First-principles data

MACE-MPA-0 (machine-learned potential) gives AlScY2O6 (010) in P21/c, #14 (slab thickness = 5.5 Å) a γ_surf of 1.19 J/m². rMS-RPBEl predicts that the (11-20) surface of ScSe in P-6m2 (16.3 Å film) (remark: doubtful: it includes the strain energy of another functional's geometry) has a γ_surf of 0.72 J/m².